First-principles data

We ran PET-OMat-S (machine-learned potential) on Ga2Al2N3P (P3m1) (at 5 GPa) and found that its lowest optical phonon frequency at Γ (imaginary shown as negative) is 92.59 1/cm.